Computed values

AlMoTiC (11-20) (space group P6_3mc), slab thickness = 7.5 Å
functional: r2SCAN
surface formation energy: 2.67 J/m²